First-principles data

formula & space group & case & theory & theoretical E_gap [eV] \\
\hline
iodine trichloride (ICl3) & P-1 & at 1.5 GPa & PBEsol+D3(BJ) & 1.49 \\
Hf5S2Se6Te2 & P3m1 & +2.4% biaxial strain in the (0001) plane, other dimensions held & DFT-LDA & 0.00 \\
PbMgPF & P4/nmm & - & DD-PBE0 & 1.17 \\
PbCd4Se5 & Imm2 & - & HSE06 hybrid DFT & 1.91 \\
Mg2Sc2Nb & I4/mmm & - & DFT-LDA & 0.00 \\
TaPd2Ni & I4/mmm & - & HSE06 hybrid DFT & 0.00 \\
MnPt10 & C2/m & - & WC & 0.00 \\
Zr2Ta2NbCo & C2/m & - & r2SCAN meta-GGA & 0.00 \\
BeSc2SiN4 & I-42m & - & r2SCAN meta-GGA & 2.01 \\
BaMoSe3 & P63/mmc & at 4 GPa & DFT-LDA & 0.00 \\
Ni2AgCu5 & Pmm2 & -2% uniaxial strain along [100] & HISS & 0.00 \\
YInCl6 & C2 & - & PBEsol0 & 5.66 \\
Fe2Al & P-3m1 & - & r2SCAN meta-GGA & 0.00 \\
TiNbSi4 & C2/m & - & BLYP & 0.00 \\
PbHgZn2Se4 & P3m1 & - & revPBE0 & 2.34 \\
CrMnSb2O8 & Cmmm & +2.25% shear strain between [010] and [100] & optPBE-vdW & 0.00 \\
Ni6CuAgGa4 & I4/mmm & +2% biaxial strain in the (100) plane & HSE06 hybrid DFT & 0.00 \\
AgZnGaSe3 & Cm & +1.5% uniaxial strain along [010] & HSE06 hybrid DFT & 1.06 \\
pyrochlore-type lanthanum zirconate & - & +2.4% biaxial strain in the (111) plane, other dimensions held & RS-DDH & 6.16 \\
CoRhNiAg & Cmm2 & on the lattice of RuRhNiAg & HSE12s & 0.00 \\
TiWN & P4/nmm & - & HSE03 & 0.00 \\
Zr3TiO8 & P-43m & +1.2% biaxial strain in the (001) plane & MN15-L & 4.39 \\
Bi3NbO7 & C222_1 & +2.4% biaxial strain in the (010) plane & DD-RSH-CAM & 3.33 \\
AgZnTe2 & I-42d & +3% uniaxial strain along [110] & GGA-PBEsol & 0.00 \\
NbRu5CoAl5 & I-4m2 & - & HSE12s & 0.00 \\
Co3Ni & P-6m2 & +0.5% biaxial strain in the (0001) plane & PBEsol+SOC & 0.00 \\
Ag3Cu5 & Cm & on the lattice of Ag3Al5 & HSE06 hybrid DFT & 0.00 \\
SrScAgTe3 & Cmcm & - & HSE06 hybrid DFT & 1.15 \\
Pb3Si13 & R3m & at 2 GPa & r2SCAN meta-GGA & 0.00 \\
YCu2P2Te2O4 & I4/mmm & - & HSE06+D3(BJ) & 0.00 \\
HfTiSi2O8 & I-4m2 & on the lattice of HfSnSi2O8 & DFT-LDA & 2.40 \\
Cu2HgGeSeTe3 & Cm & -1.2% biaxial strain in the (001) plane & WC & 0.00 \\